{"formula": "Ba3Zn3Bi4", "sg": "#52", "xc": "DFT-r2SCAN", "density [g/cc]": 6.95, "formation energy ΔEcp relative to the most competing phases [meV/atom]": 72, "cohesive energy per atom [eV/atom]": 2.62, "Fermi-level density of states [per eV per atom]": 0.01}